Computed values

r2SCAN+rVV10 predicts that Tl2PdCl4 [P4/mmm] has an rms displacement of Tl along c at 298 K of 0.161 Å, an rms thermal displacement of Tl atoms normal to the c axis at 298 K of 0.179 Å, an rms displacement of Pd along c at 298 K of 0.150 Å, an rms thermal displacement of Pd atoms normal to the c axis at 298 K of 0.134 Å, an rms displacement of Cl along c at 298 K of 0.188 Å and an rms thermal displacement of Cl atoms normal to the c axis at 298 K of 0.146 Å.

DFT (r2SCAN) gives Sr2Cu2HfS5 [C2/m] (at 300 K) a Λ_median of heat-carrying phonons of 12 nm, a v_median of heat-carrying phonons of 2.1 km/s and a median phonon lifetime (heat-carrying modes) of 6.1 ps.

HSE06 with spin–orbit coupling predicts that electrons as charge carriers in Y3TaO7 [Cmcm] has a thermopower S with 1e+18 carriers/cm³ at 300 K of -618 μV/K, a thermopower S with 1e+19 carriers/cm³ at 300 K of -421 μV/K, a thermopower S with 1e+20 carriers/cm³ at 300 K of -238 μV/K and a thermopower S with 1e+21 carriers/cm³ at 300 K of -84 μV/K.

DFT (r2SCAN) gives In3S4 [Fd-3m] an energy below which phonons contribute half of the electrical resistivity at 77 K of 6.4 meV.

DFT (r2SCAN) gives Na2ZnPt2O6 [C2/m] (for T = 300 K) a κL along a of 12 W m⁻¹ K⁻¹, a κL along b of 10 W m⁻¹ K⁻¹ and a lattice part of the thermal conductivity along c of 3.1 W m⁻¹ K⁻¹.

DFT (r2SCAN) predicts that Sr2Al6O11 [Pnnm] has an rms atomic displacement of strontium per Cartesian direction at 0 K of 0.043 Å, an rms atomic displacement of aluminum per Cartesian direction at 0 K of 0.042 Å and an rms atomic displacement of oxygen per Cartesian direction at 0 K of 0.055 Å.

HSE06 with spin–orbit coupling predicts that electrons as charge carriers in Be2SeS [I-42d] has a thermopower S with 1e+18 carriers/cm³ at 600 K of -555 μV/K, a thermopower S with 1e+19 carriers/cm³ at 600 K of -358 μV/K, a thermopower S with 1e+20 carriers/cm³ at 600 K of -173 μV/K and a thermopower S with 1e+21 carriers/cm³ at 600 K of -49 μV/K.

r2SCAN with spin–orbit coupling predicts that electrons as charge carriers in Tl(acac) [Iba2] has a thermopower S with 1e+18 carriers/cm³ at 600 K of -672 μV/K, a thermopower S with 1e+19 carriers/cm³ at 600 K of -474 μV/K, a thermopower S with 1e+20 carriers/cm³ at 600 K of -278 μV/K and a thermopower S with 1e+21 carriers/cm³ at 600 K of -108 μV/K.

DFT (r2SCAN) gives zinc monosulfide [P3m1] (remark: signs depend on the cell's orientation) an optical-phonon contribution to the Pockels tensor element r33 of 0.51 pm/V, an optical-phonon contribution to the Pockels tensor element r13 of -0.27 pm/V, an optical-phonon contribution to the Pockels tensor element r51 of -0.27 pm/V and an optical-phonon contribution to the Pockels tensor element r22 of 0.00 pm/V.

DFT (r2SCAN) predicts that NaSnP [P63mc] (remark: signs depend on the cell's orientation) has a second-order non-linear optical coefficient d33 of -29.6 pm/V and a second-order non-linear optical coefficient d31 of 11.4 pm/V.

r2SCAN+U predicts that Bi2CoAlO6 [R3] has a highest polar longitudinal optical phonon frequency of 719 cm⁻¹.

DFT (r2SCAN) gives HfVSi [P4/nmm] a Drude plasma frequency of 3.9 eV, a ⟨v_F²⟩^(1/2) of 0.49 ×10⁶ m/s, a logarithmic moment ωln of the Eliashberg function of 24 meV, a ħω̄_2 of 30 meV, a λ⟨(ħω)²⟩ of 180 meV² and a median phonon energy weighted by α²F(ω)/ω of 28 meV.